{"compound": "cubic MgO", "space_group": "Fm-3m", "system": "Ni incorporated on the Mg sublattice, q = +2", "method": "GGA-PBEsol", "d(Ni–O) for the 6 closest O atoms [Å]": 1.94, "Ni–O stretching force constant for the 6 nearest O neighbors [eV/Å²]": 5.4}